{"compound": "Sc3ZnAl2", "space_group": "P4/mmm", "system": "(110) surface, 9.3 Å film", "method": "HSE06", "theoretical band gap [eV]": 0.0}